Calculated properties

* ZrO2 (polar orthorhombic, No. 29) doped with Gd on 6.25% of cation sites and F on 3.12% of anion sites, stress-free, one quasi-random Zr30Gd2O62F2 cell, uniform polarization reversal through the tetragonal structure: LDA (remark: the same calculation in r2SCAN+rVV10 missed its lab check; real films switch at far lower fields) intrinsic coercive field from the path's steepest slope (forward) 8.6 MV/cm, intrinsic coercive field from the path's steepest slope (backward) 8.7 MV/cm